DFT results

Rh4Pt (space group I4/m), (110) surface, 8.5 Å film by DFT-LDA -> WF 5.07 eV
orthorhombic CuPSe (001) (space group Pnma, No. 62), film thickness 5.4 Å by r2SCAN+SOC -> WF 4.93 eV
Co3PdNi2 (space group P4/mmm), (101) surface, 7.3 Å film by vdW-DF2 -> WF 4.60 eV
tetragonal CaLa2Pt2 (100) (space group P4/mbm, No. 127), film thickness 4.0 Å by r2SCAN+SOC -> WF 2.17 eV
Cu2Sb2Se5 (space group C2/m), sheet, 2 layers by HSE06+D3(BJ) -> WF 5.82 eV
orthorhombic MgRu5Y6 (001) (space group Immm, No. 71), film thickness 21.6 Å by rev-vdW-DF2 -> WF 3.68 eV
Y4Ru3Ni, (100) film, about 7 Å thick ({110} on the underlying cubic axes), with Pd for the outermost Ni by DFT (PBEsol) -> WF 3.90 eV
tetragonal Al4ScY5 (110) (space group P4/mmm, No. 123), film thickness 7.5 Å by HSE12 -> WF 3.47 eV
tetragonal Ag2Sn (100) (space group I4/mmm, No. 139), film thickness 7.3 Å by hybrid DFT (HSE06) -> WF 4.21 eV
tetragonal Mg5PtRh4 (110) (space group P4/mmm, No. 123), film thickness 6.6 Å by hybrid DFT (HSE06) -> WF 4.38 eV
monoclinic NbW4 (110) (space group C2/m, No. 12), film thickness 4.2 Å by SCAN+rVV10 -> WF 4.57 eV
indium sulphide (In2S3), Cl replacing S (Cl(S)) (site 3 of 3) in a sheet, 1 out of 12 by hybrid DFT (HSE06) (remark: doubtful) -> WF 4.27 eV
YbZnPb, (10-10) film, about 8 Å thick, with Cd for the outermost Zn by HSE12 -> WF 4.29 eV
Hf2TiSe2Te4, neutral Ti-on-Te antisite (next to 3 Hf) in a sheet, 27-atom cell by v2-sregTM (remark: doubtful) -> WF 4.41 eV
Cu4Al (space group P21/m), (010) surface, 8.3 Å film by DFT (r2SCAN) -> WF 4.88 eV
monoclinic Bi5La6Sb (010) (space group C2/m, No. 12), film thickness 20.8 Å by r2SCAN+D4 -> WF 3.58 eV
Mg3Y3Au2Cu (space group P-62m), (10-10) surface, 13.0 Å film by DFT (r2SCAN) -> WF 3.23 eV
monoclinic ordered GaP0.5Sb0.5 (010) (space group C2/m, No. 12), film thickness 7.3 Å by DFT (PBEsol) -> WF 4.58 eV
Al5Co2NiRu2, slab model of the (11-20) surface, film thickness ~8 Å, plane indexed on the ordered lattice, Si replacing the outermost Al atoms by HISS (remark: doubtful) -> WF 4.91 eV
WTi3C4 (space group I4/mmm), (100) surface, 4.3 Å film by hybrid DFT (HSE06) -> WF 3.47 eV
cubic ScZn2Zr (110) (space group Fm-3m, No. 225), film thickness 11.6 Å by DFT (PBEsol) -> WF 3.99 eV
monoclinic Au2Cu8Si (100) (space group C2/m, No. 12), film thickness 12.7 Å by hybrid DFT (HSE06) -> WF 4.50 eV
TaSnSe4 (space group C2/m), sheet, 1 layer by DFT (r2SCAN) (remark: doubtful) -> WF 5.33 eV
monoclinic Bi5TeY6 (010) (space group C2/m, No. 12), film thickness 19.8 Å by DFT-LDA -> WF 3.69 eV